DFT results

HSE06 run on Se substituting for S in free-standing monolayer GaS (remark: a lower bound, as the guest's own compounds aren't counted; not checked against measurements) finished: uncharged-defect formation energy (Ga-rich, μ_Se from solid Se) = -1.39 eV, uncharged-defect formation energy (S-rich, μ_Se from solid Se) = 0.16 eV
HSE06 run on cross-layer Cl_SV_S complex in suspended monolayer 2H-MoS2 (remark: a lower bound, as the guest's own compounds aren't counted; not checked against measurements) finished: E^f(q = 0) at the Mo-rich limit, Cl chemical potential set by gaseous Cl2 = 0.64 eV, E^f(q = 0) at the S-rich limit, Cl chemical potential set by gaseous Cl2 = 3.57 eV
rev-vdW-DF2 run on In on Ge's site in free-standing monolayer GeSe (puckered) (remark: not checked against measurements) finished: formation energy when neutral (from solid In and diamond-structure Ge) = 0.04 eV
rev-vdW-DF2 run on free-standing 2H-WS2 monolayer with Os at the W site (remark: not checked against measurements) finished: neutral-state formation energy with hcp osmium and body-centred cubic tungsten as the reference phases = 3.28 eV
rev-vdW-DF2 run on C substituting for Se in an isolated 2H-WSe2 monolayer biaxially stretched by 4% (remark: a lower bound, as the guest's own compounds aren't counted; not checked against measurements) finished: formation energy in the neutral charge state in the W-rich limit, with C referenced to graphite = 2.37 eV, formation energy in the neutral charge state in the Se-rich limit, with C referenced to graphite = 3.04 eV
HSE06 run on Cd substituting for Ga in free-standing monolayer GaSe (remark: not checked against measurements) finished: formation energy when neutral (from hcp Cd and solid Ga) = 1.28 eV
HSE06 run on an adatom of O on free-standing monolayer arsenene (buckled honeycomb) (remark: depends on the cell's size; not checked against measurements) finished: zero-charge defect formation energy, O2 gas reservoir = -1.04 eV
rev-vdW-DF2 run on Mo_Hf in free-standing monolayer 1T-HfS2 (remark: a lower bound, as the guest's own compounds aren't counted; not checked against measurements) finished: E_form of the neutral defect, Hf-rich, Mo reference: bcc bulk = 3.94 eV, E_form of the neutral defect, S-rich, Mo reference: bcc bulk = -0.78 eV
r2SCAN+rVV10 run on O2 at an tellurium site in freestanding monolayer 2H-MoTe2 (remark: not checked against measurements) finished: E_f(q = 0), O2 gas and solid Te references = -2.66 eV
rev-vdW-DF2 run on Al adatom defect on a suspended 1T-SnSe2 monolayer (remark: depends on the cell's size; not checked against measurements) finished: zero-charge defect formation energy, bulk fcc aluminum reservoir = -0.96 eV
HSE06 run on I on Se's site in free-standing monolayer InSe (remark: depends on the cell's size; not checked against measurements) finished: formation energy in the 0 charge state from solid I and solid Se = 1.60 eV
HSE06 run on Ag on B's site in free-standing monolayer h-BN (remark: depends on the cell's size; not checked against measurements) finished: formation energy when neutral (from fcc Ag and α-B) = 9.60 eV
r2SCAN+rVV10 run on O on Te's site in free-standing monolayer 2H-WTe2 (remark: not checked against measurements) finished: E_f(q = 0), O2 gas and solid Te references = -2.11 eV
HSE06 run on C on S's site in free-standing monolayer SnS (puckered) (remark: not checked against measurements) finished: formation energy when neutral (from graphite and α-S) = 4.67 eV
r2SCAN+rVV10 run on W_Zr in free-standing monolayer 1T-ZrS2 (remark: not checked against measurements) finished: formation energy when neutral (from bcc W and hcp Zr) = 4.57 eV
rev-vdW-DF2 run on Br_Se in free-standing monolayer 1T-PtSe2 (remark: not checked against measurements) finished: formation energy in the 0 charge state from solid Br and solid Se = 0.78 eV
rev-vdW-DF2 run on tantalum atom replacing molybdenum next to a missing selenium atom in a free-standing 2H-MoSe2 monolayer (remark: a lower bound, as the guest's own compounds aren't counted; not checked against measurements) finished: E_form of the neutral defect, Mo-rich, Ta reference: bcc bulk = 1.49 eV, E_form of the neutral defect, Se-rich, Ta reference: bcc bulk = 0.56 eV
HSE06 run on C on S's site in free-standing monolayer WSSe (Janus 2H) (remark: not checked against measurements) finished: formation energy when neutral (from graphite and α-S) = 3.93 eV
HSE06 run on Cu on Sn's site in free-standing monolayer 1T-SnS2 (remark: a lower bound, as the guest's own compounds aren't counted; not checked against measurements) finished: formation energy of the neutral defect, Sn-rich, relative to face-centred cubic Cu = 2.76 eV, formation energy of the neutral defect, S-rich, relative to face-centred cubic Cu = 1.40 eV
r2SCAN+rVV10 run on Te_S in free-standing monolayer 1T-PtS2 (remark: not checked against measurements) finished: neutral-defect formation energy with μ_Te from solid Te and μ_S from α-S = 0.33 eV
rev-vdW-DF2 run on O on S's site in free-standing monolayer PdS2 (pentagonal) (remark: not checked against measurements) finished: zero-charge formation energy from gaseous O2 and α-S = -0.30 eV